First-principles data

tetragonal Al2CuPSe2 [I-4m2, No. 119] was studied in DFT-PBEsol, where its calculated bandgap energy equals 0.91 eV. Within DFT-PBEsol, trigonal TiMo2Si2C5 [P3m1, No. 156] is found to have a DOS near EF (about ±0.2 eV) of 0.560 states/eV per atom. Within DFT (LDA), cubic GaPu [Pm-3m, No. 221] is found to have a volume of 20.5 A^3/atom. tetragonal Cu8W [I4/mmm, No. 139] was studied in DFT-PBEsol, where its ΔHf equals 0.22 eV atom⁻¹. Within SevenNet-0 (machine-learned potential), tetragonal PdFe7 [I4/mmm, No. 139] is found to have a c44 of 53.72 GPa, a Voigt-Reuss-Hill Poisson ratio ν_VRH of 0.399, a polycrystalline longitudinal sound velocity of 5.008 km/s, a vt (polycrystal) of 2.051 km/s and a ΘD (elastic) of 298.9 K. orthorhombic Sb2Te2Se [Immm, No. 71] was studied in MVS, where its R(589 nm) equals 56.05 %, its imaginary refractive index (589 nm) equals 3.321, its n at 193 nm equals 0.985 and its imaginary refractive index (193 nm) equals 1.395. monoclinic LuLa3Te2SeS [Pm, No. 6] was studied in DFT (LDA), where its DOS near EF (about ±0.2 eV) equals 0.420 states/eV per atom. tetragonal SnZrLaKO6 [I-4, No. 82] was studied in DFT-PBEsol, where its volume equals 13.5 A^3/atom. Within RPA@r2SCAN, hexagonal NTe [P-6m2, No. 187] is found to have a ΔHf of 1.61 eV atom⁻¹. Within r2SCAN0, triclinic ordered BaSn0.25Ge0.75O3 [P1, No. 1] is found to have a calculated direct gap Eg,dir of 5.808 eV. Ag2ZnSiSeTe3 [Cm] was studied in DFT-PBEsol, where its volume equals 27.6 A^3/atom. Ru3Al2Co7 [P3m1] was studied in DFT-r2SCAN, where its total magnetic moment per atom equals 0.92 Bohr magnetons per atom. monoclinic SiO2 [P2_1, No. 4] was studied in DFT-r2SCAN, where its calculated bandgap energy equals 6.32 eV. In experiments on SiO2 (hexagonal, P3121), the band gap is 8.9 eV (direct). Within DFT-r2SCAN, Ta2AuNiCu2In2 [P-4m2] is found to have a volume of 15.9 A^3/atom. Within DFT-PBEsol, rhombohedral YNaSSe [R3m, No. 160] (shear strain of +3% between the [0001] and [1-100] directions) is found to have a calculated bandgap energy of 1.80 eV. monoclinic Al8C2S7O [Cm, No. 8] (-0.75% biaxial strain parallel to (010)) was studied in MS-PBEl, where its energy relative to the unstrained structure equals 0.825 meV/atom and its average in-plane stress (σxx + σyy)/2 (tensile > 0) equals -0.864 GPa. tetragonal Ni3IrY4 [I4/mmm, No. 139] was studied in DFT-HSE06, where its volume equals 19.4 A^3/atom. tetragonal MoSrS4 [I4_1/amd, No. 141] (+3% biaxial strain parallel to (001)) was studied in GLLB-SC, where its average electron effective mass equals 0.79 m_0. Within DFT-r2SCAN, monoclinic Pt4Pd [C2/m, No. 12] (uniaxial [010] strain of +1%) is found to have a volume of 15.3 A^3/atom. A sheet of TiS2 was studied in rSCAN, where its E_vac − E_VBM equals 6.16 eV. Within DFT (LDA), trigonal HfSnS3Te [P3m1, No. 156] is found to have a DOS near EF (about ±0.2 eV) of 0.313 states/eV per atom. Y2IrNi3 [R-3m] was studied in PET-OMat-S (machine-learned potential), where its Hill-averaged shear modulus GH equals 54.60 GPa, its modulus of elasticity (Hill average) equals 144.0 GPa, its c11 equals 206.2 GPa, its c12 equals 97.62 GPa, its c13 equals 91.01 GPa and its c33 equals 222.4 GPa. Within AK13, trigonal Al2YInN4 [P3m1, No. 156] is found to have a directionally averaged hole effective mass (harmonic mean) of 0.651 m_0. Mn3Se4 [Fd-3m] (on the lattice of Ni3Se4) was studied in PBEsol+DMFT, where its max. long-lived d moment (PM state) equals 3.456 μB and its largest equal-time local magnetic moment of any d shell equals 3.649 μB.